DFT results

[r²SCAN] Sc3Mg6ReAu8Sn9 (#44): E_form = -0.5 eV per atom
[r²SCAN+U] MnTi3O6 (#1), neutral O monovacancy (VO): vacancy-induced Δμ_tot = 0.00 Bohr magnetons
[band alignment in G0W0 (on r²SCAN's bands)] BiVWO7 (#4), (001) surface: ionization energy (G0W0) = 9.73 eV, E_vac − E_CBM (G0W0, most stable face) = 6.79 eV
[PBEsol] Ti2W2C3 (Cmmm): density = 10.79 g/cm³, E_hull (compound itself excluded from the hull) = 62 meV atom⁻¹, N(EF) = 0.38 per eV per atom
[r²SCAN+rVV10] Ag2CrVSe4 (#8) (remark: the magnetic order is undecided): total magnetic moment per atom = 0.6 μ_B/atom
[r²SCAN] Y2InN (Cmcm), neutral In vacancy, In-rich: defect formation energy = 1.9 eV
[HSE06] Zr2AlN MAX phase: calculated energy band gap = 0.0 eV
[r²SCAN] KLa6O9 (#166): bulk modulus B = 68 GPa